{"formula": "Cs2BiSbO4", "sg": "C2, monoclinic", "case": "C2 site ordering, fraction of unlike pairs = 33%", "xc": "PBE+D3(BJ)", "remark": "doubtful: it includes the strain energy of another functional's geometry", "energy relative to the C2 order with 100% unlike pairs [meV/atom]": 0.726}